Calculated properties

With HSEsol, we obtain for the neutral v_Ag defect (site 3 of 5) in Ag₁₂InSn₃ (space group #123) (32-atom cell) a density of states N(E) averaged over approximately E_F ± 0.4 eV of 0.294 states/eV per atom.

Calculations on the Li_Mg defect (13-fold site) in Mg₃Sc₄Cu (space group #123) (1 in 12) with HSE12 yield a density of states N(E) averaged over approximately E_F ± 0.4 eV of 0.535 states/eV per atom.

Calculations on a neutral Pd-on-Ga antisite in Mg3Y3PdGa2 (space group P31m) (27-atom cell) with rMS-RPBEl yield a density of states N(E) averaged over approximately E_F ± 0.4 eV of 0.741 states/eV per atom.

Calculations on Zr₂Ti₂CrN₅ (space group #160) with BEEF-vdW yield a density of states N(E) averaged over approximately E_F ± 0.4 eV of 0.371 states/eV per atom, a spin polarization P close to the Fermi level of -5.10 % and a highest spin magnetic moment among all atomic sites of 2.399 Bohr magnetons.

With DFT-PBEsol, we obtain for the neutral Mg_Pt defect (next to 8 Mg and 6 Pt) in Mg₅IrPt₄ (space group #123) (40-atom cell) a density of states N(E) averaged over approximately E_F ± 0.4 eV of 0.364 states/eV per atom.

With LDA (VWN), we obtain for MgTiGa₂ (space group #123) a density of states N(E) averaged over approximately E_F ± 0.4 eV of 0.440 states/eV per atom.

Calculations on Mg₃Ga (space group #59) with hybrid DFT (HSE06) (remark: doubtful) yield a density of states N(E) averaged over approximately E_F ± 0.4 eV of 0.341 states/eV per atom.

Calculations on Si substituting for Sn (site 4 of 4) in Au5Cu3Sn8 (space group P-3m1) (1 in 24) with HISS yield a density of states N(E) averaged over approximately E_F ± 0.4 eV of 0.287 states/eV per atom.

With DFT (r2SCAN), we obtain for the neutral Cu_Ta defect in TaCuGaAl (space group #47) (32-atom cell) a density of states N(E) averaged over approximately E_F ± 0.4 eV of 0.266 states/eV per atom.

Calculations on Au substituting for Al in AlB2 (space group P6/mmm) (6.25% Au) with SOGGA yield a density of states N(E) averaged over approximately E_F ± 0.4 eV of 0.140 states/eV per atom.

With OFR2, we obtain for a neutral Al-on-Cu antisite (next to 8 Al and 3 Cu) in Ni2Cu4Al9 (space group P-3m1) (45-atom cell) a density of states N(E) averaged over approximately E_F ± 0.4 eV of 0.273 states/eV per atom.

With HISS, we obtain for Sb substituting for S (site 1 of 4) in SnMoS2Se2 (space group P1) (1 in 12) a density of states N(E) averaged over approximately E_F ± 0.4 eV of 0.155 states/eV per atom.

With DFT-PBEsol, we obtain for the neutral Zn_Fe defect in Y₄FeZn₃ (space group #123) (32-atom cell) a density of states N(E) averaged over approximately E_F ± 0.4 eV of 0.985 states/eV per atom, a spin polarization P close to the Fermi level of -21.27 % and a highest spin magnetic moment among all atomic sites of 1.302 Bohr magnetons.

With DFT-PBEsol, we obtain for BaAuIn₃ (space group #107) a density of states N(E) averaged over approximately E_F ± 0.4 eV of 0.419 states/eV per atom.

Calculations on Ag substituting for Au (next to 2 In and 4 Sn) in Au4InSn5 (space group C2/m) (1 in 20) with DFT-PBEsol yield a density of states N(E) averaged over approximately E_F ± 0.4 eV of 0.395 states/eV per atom.

With DFT-PBEsol, we obtain for Sn substituting for In in antiperovskite Sc3InN (space group Pm-3m) (1 in 7) a density of states N(E) averaged over approximately E_F ± 0.4 eV of 0.476 states/eV per atom.